First-principles data

formula & space group & functional & result \\
\hline
PbMnCr2O8 & C2/m & r2SCAN+U & field gradient Vzz (Pb) -16.7 ×10²¹ V/m²; field gradient's asymmetry (Pb) 0.51; field gradient Vzz (Mn) -1.14 ×10²¹ V/m²; field gradient's asymmetry (Mn) 0.95; quadrupole coupling size (Mn) 9.08 MHz; highest NQR line (Mn) 2.42 MHz \\
CoRhGa2 & P4/mmm & r2SCAN meta-GGA & field gradient Vzz (Co) 1.19 ×10²¹ V/m²; field gradient's asymmetry (Co) 0.71; quadrupole coupling size (Co) 12.1 MHz; highest NQR line (Co) 2.45 MHz; field gradient Vzz (Rh) -1.88 ×10²¹ V/m²; field gradient's asymmetry (Rh) 0.81 \\
CuSi2Ti2 & C2/m, no. 12 & r2SCAN meta-GGA & field gradient Vzz (Cu) -2.22 ×10²¹ V/m²; field gradient's asymmetry (Cu) 0.79; quadrupole coupling size (Cu) 11.8 MHz; highest NQR line (Cu) 6.49 MHz \\
C6H5O2N & P-1, no. 2 & r2SCAN+rVV10 & field gradient Vzz (N) -7.72 ×10²¹ V/m²; field gradient's asymmetry (N) 0.26; quadrupole coupling size (N) 3.82 MHz; highest NQR line (N) 3.11 MHz \\
C17H13NO5 & P-1, no. 2 & r2SCAN+rVV10 & field gradient Vzz (N) -7.13 ×10²¹ V/m²; field gradient's asymmetry (N) 0.26; quadrupole coupling size (N) 3.52 MHz; highest NQR line (N) 2.87 MHz \\
SeY2Zn & R-3m, no. 166 & r2SCAN meta-GGA & field gradient Vzz (Y) 0.75 ×10²¹ V/m²; field gradient's asymmetry (Y) 0.00; field gradient Vzz (Zn) -7.82 ×10²¹ V/m²; field gradient's asymmetry (Zn) 0.00; quadrupole coupling size (Zn) 23.1 MHz; highest NQR line (Zn) 6.92 MHz \\
TaPd5Ag2 & I4/mmm & r2SCAN meta-GGA & field gradient Vzz (Ta) -5.84 ×10²¹ V/m²; field gradient's asymmetry (Ta) 0.00; quadrupole coupling size (Ta) 448 MHz; highest NQR line (Ta) 95.9 MHz; field gradient Vzz (Ag) -1.12 ×10²¹ V/m²; field gradient's asymmetry (Ag) 0.00 \\
Li2CuO2 & C2/m & r2SCAN+U & field gradient Vzz (Li) -0.113 ×10²¹ V/m²; field gradient's asymmetry (Li) 0.14; quadrupole coupling size (Li) 0.109 MHz; highest NQR line (Li) 0.055 MHz; field gradient Vzz (Cu) -6.05 ×10²¹ V/m²; field gradient's asymmetry (Cu) 0.05 \\
CuHPO3·2H2O & P212121 & r2SCAN meta-GGA & field gradient Vzz (Cu) -16.8 ×10²¹ V/m²; field gradient's asymmetry (Cu) 0.06; quadrupole coupling size (Cu) 89.6 MHz; highest NQR line (Cu) 44.8 MHz; field gradient Vzz (P) -2.51 ×10²¹ V/m²; field gradient's asymmetry (P) 0.25 \\
CuSSe2SnY & Cmcm, no. 63 & r2SCAN meta-GGA & field gradient Vzz (Y) -2.18 ×10²¹ V/m²; field gradient's asymmetry (Y) 0.27; field gradient Vzz (Cu) 0.53 ×10²¹ V/m²; field gradient's asymmetry (Cu) 0.14; quadrupole coupling size (Cu) 2.84 MHz; highest NQR line (Cu) 1.42 MHz \\
AlSr & R-3m, no. 166 & r2SCAN+rVV10 & field gradient Vzz (Sr) -0.18 ×10²¹ V/m²; field gradient's asymmetry (Sr) 0.00; quadrupole coupling size (Sr) 1.32 MHz; highest NQR line (Sr) 0.219 MHz; field gradient Vzz (Al) 1.65 ×10²¹ V/m²; field gradient's asymmetry (Al) 0.00 \\
CGeSc4Si & Cmcm, no. 63 & r2SCAN meta-GGA & field gradient Vzz (C) 1.08 ×10²¹ V/m²; field gradient's asymmetry (C) 0.00 \\
K2Fe3(P2O7)2·2H2O & P21/c & r2SCAN+U & field gradient Vzz (K) 0.96 ×10²¹ V/m²; field gradient's asymmetry (K) 0.52; quadrupole coupling size (K) 1.41 MHz; highest NQR line (K) 0.734 MHz \\
CaY4Ag5 & P4/mmm & r2SCAN meta-GGA & field gradient Vzz (Ca) -0.92 ×10²¹ V/m²; field gradient's asymmetry (Ca) 0.00; quadrupole coupling size (Ca) 0.905 MHz; highest NQR line (Ca) 0.194 MHz \\
Ti(HAsO4)2·H2O & P21/c & r2SCAN+rVV10 & field gradient Vzz (Ti) -0.43 ×10²¹ V/m²; field gradient's asymmetry (Ti) 0.67; quadrupole coupling size (Ti) 2.56 MHz; highest NQR line (Ti) 0.522 MHz \\
C11H14ClNOS & P21, no. 4 & r2SCAN+rVV10 & field gradient Vzz (Cl) 34.6 ×10²¹ V/m²; field gradient's asymmetry (Cl) 0.14; quadrupole coupling size (Cl) 68.4 MHz; highest NQR line (Cl) 34.3 MHz \\
Cs2Te4Zn3 & Ibam, no. 72 & r2SCAN+rVV10 & field gradient Vzz (Cs) -2.22 ×10²¹ V/m²; field gradient's asymmetry (Cs) 0.68; quadrupole coupling size (Cs) 0.184 MHz; highest NQR line (Cs) 0.038 MHz; field gradient Vzz (Te) 11.8 ×10²¹ V/m²; field gradient's asymmetry (Te) 0.97 \\
Ba2TbReO6 & Fm-3m & r2SCAN meta-GGA & field gradient Vzz (Ba) -0.14 ×10²¹ V/m²; field gradient's asymmetry (Ba) 0.00; quadrupole coupling size (Ba) 0.794 MHz; highest NQR line (Ba) 0.397 MHz; field gradient Vzz (O) 1.99 ×10²¹ V/m²; field gradient's asymmetry (O) 0.13 \\
Ti2WSn & P4/mmm & r2SCAN meta-GGA & field gradient Vzz (Ti) -1.06 ×10²¹ V/m²; field gradient's asymmetry (Ti) 0.00; quadrupole coupling size (Ti) 6.31 MHz; highest NQR line (Ti) 1.35 MHz; field gradient Vzz (W) 23.7 ×10²¹ V/m²; field gradient's asymmetry (W) 0.00 \\
SrNiRu2O8 & C2/m & r2SCAN+U & field gradient Vzz (Sr) -9.96 ×10²¹ V/m²; field gradient's asymmetry (Sr) 0.30; quadrupole coupling size (Sr) 73.5 MHz; highest NQR line (Sr) 12.2 MHz; field gradient Vzz (Ni) -2.42 ×10²¹ V/m²; field gradient's asymmetry (Ni) 0.02 \\
ScZr2NiCu2Al3 & Amm2 & r2SCAN meta-GGA & field gradient Vzz (Sc) -2.51 ×10²¹ V/m²; field gradient's asymmetry (Sc) 0.20; quadrupole coupling size (Sc) 13.3 MHz; highest NQR line (Sc) 2.85 MHz; field gradient Vzz (Zr) -5.41 ×10²¹ V/m²; field gradient's asymmetry (Zr) 0.60 \\
AsN4Sr8 & F-43m, no. 216 & r2SCAN+rVV10 & field gradient Vzz (As) 0.00 ×10²¹ V/m²; field gradient Vzz (N) -0.65 ×10²¹ V/m²; field gradient's asymmetry (N) 0.00; quadrupole coupling size (N) 0.319 MHz; highest NQR line (N) 0.240 MHz \\
La2MgCSb & P4/mmm & r2SCAN meta-GGA & field gradient Vzz (La) -32.0 ×10²¹ V/m²; field gradient's asymmetry (La) 0.04; quadrupole coupling size (La) 159 MHz; highest NQR line (La) 34.2 MHz; field gradient Vzz (Mg) -4.92 ×10²¹ V/m²; field gradient's asymmetry (Mg) 0.00 \\
Ag2In8Sn3 & C2/m, no. 12 & r2SCAN meta-GGA & field gradient Vzz (Ag) -0.85 ×10²¹ V/m²; field gradient's asymmetry (Ag) 0.52 \\
F10Ra4Rb & I4/mmm, no. 139 & r2SCAN meta-GGA & field gradient Vzz (Rb) -1.90 ×10²¹ V/m²; field gradient's asymmetry (Rb) 0.00; quadrupole coupling size (Rb) 6.12 MHz; highest NQR line (Rb) 3.06 MHz \\
Cl6GaSb & P21/c, no. 14 & r2SCAN+rVV10 & field gradient Vzz (Ga) -5.06 ×10²¹ V/m²; field gradient's asymmetry (Ga) 0.36; quadrupole coupling size (Ga) 20.9 MHz; highest NQR line (Ga) 10.7 MHz; field gradient Vzz (Sb) 31.8 ×10²¹ V/m²; field gradient's asymmetry (Sb) 0.98 \\
Ba2Cu3NaS5 & C2/m, no. 12 & r2SCAN meta-GGA & field gradient Vzz (Na) -0.067 ×10²¹ V/m²; field gradient's asymmetry (Na) 0.66; quadrupole coupling size (Na) 0.168 MHz; highest NQR line (Na) 0.090 MHz \\
F2ORu & Pca21, no. 29 & r2SCAN+rVV10 & field gradient Vzz (Ru) 9.06 ×10²¹ V/m²; field gradient's asymmetry (Ru) 0.27; quadrupole coupling size (Ru) 101 MHz; highest NQR line (Ru) 29.8 MHz; field gradient Vzz (O) -6.64 ×10²¹ V/m²; field gradient's asymmetry (O) 0.46 \\
Tl2PtBrCl5 & I4mm & r2SCAN+rVV10 & field gradient Vzz (Tl) -2.66 ×10²¹ V/m²; field gradient's asymmetry (Tl) 0.11; field gradient Vzz (Br) 55.0 ×10²¹ V/m²; field gradient's asymmetry (Br) 0.00; quadrupole coupling size (Br) 410 MHz; highest NQR line (Br) 205 MHz \\
As2SeTe2 & R-3m, no. 166 & r2SCAN+rVV10 & field gradient Vzz (Se) 3.02 ×10²¹ V/m²; field gradient's asymmetry (Se) 0.00 \\
BaCa2MgRh & P4/mmm & r2SCAN meta-GGA & field gradient Vzz (Rh) -7.23 ×10²¹ V/m²; field gradient's asymmetry (Rh) 0.00 \\
Zr2OsPtSb2 & I-42d & r2SCAN meta-GGA & field gradient Vzz (Zr) 2.34 ×10²¹ V/m²; field gradient's asymmetry (Zr) 0.99; quadrupole coupling size (Zr) 9.97 MHz; highest NQR line (Zr) 2.64 MHz; field gradient Vzz (Sb) -8.08 ×10²¹ V/m²; field gradient's asymmetry (Sb) 0.82 \\